Formula, Symmetry, System, Functional, Density of states within about 0.2 eV of the Fermi energy [states/eV per atom]
ordered Si1.5Ge0.5C, Imm2, -4.5% equibiaxial strain in (001), r2SCAN meta-GGA, 0.131